VMnCsO4 (F-43m, No. 216); r2SCAN+U; mean atomic volume: 22.0 Å3/atom